When the (001) facet of tetragonal tungsten disilicide [I4/mmm] (11.7 Å film) is calculated with DFT (PBE), the density of states within about 0.2 eV of the Fermi level is 0.495 states/eV per atom.
We ran r2SCAN+SOC on the (110) facet of ordered Ti$_{0.5}$Zr$_{0.5}$N [P4/mmm] (4.4 Å film) and found that its density of states within about 0.2 eV of the Fermi level is 0.534 states/eV per atom.
When hafnium disulfide (HfS$_{2}$) [P6$_{3}$/mmc] is calculated with LDA (VWN) (remark: doubtful), the density of states within about 0.2 eV of the Fermi level is 0.146 states/eV per atom.
When BiPtDy [F$\bar{4}$3m] is calculated with r2SCAN meta-GGA, the density of states within about 0.2 eV of the Fermi level is 2.519 states/eV per atom, the mean Fermi velocity is 0.498 10⁵ m/s, the spin polarisation near the Fermi level is -94.62 % and the largest spin moment on one atom is 4.856 μB.
We ran DFT (PBEsol) on the (110) facet of CuRuTiHf [P4mm] (4.4 Å film) and found that its density of states within about 0.2 eV of the Fermi level is 0.848 states/eV per atom.
When the (110) facet of CdAuSb [F$\bar{4}$3m] (4.7 Å film) is calculated with DFT-LDA, the density of states within about 0.2 eV of the Fermi level is 0.266 states/eV per atom.
When Zr$_{3}$CN [R$\bar{3}$] is calculated with DFT (PBEsol), the density of states within about 0.2 eV of the Fermi level is 0.725 states/eV per atom.
When the (100) facet of perovskite calcium ruthenium trioxide (8.3 Å film) is calculated with DFT (PBE), the density of states within about 0.2 eV of the Fermi level is 0.506 states/eV per atom, the spin polarisation near the Fermi level is -26.29 % and the largest spin moment on one atom is 1.244 μB.